Calculated properties

BiRhS (bismuth rhodium sulfide) (P2_13), Br atom occupying a S lattice site; DD-RSH-CAM (remark: further charges may be stable); E(0/+1) - E_VBM 0.76 eV; E_CBM - E(0/+1) 0.00 eV
LaYZn2As2O2 (P4mm), Zr atom occupying an Y lattice site; HSE06; E(0/+1) - E_VBM 1.27 eV; E_CBM - E(0/+1) 0.31 eV